DFT results

r2SCAN run on ZrNi4 in C2/m finished: worst-axis ρ0λ = 15.9 ×10⁻¹⁶ Ω m², current spin polarization = 9 %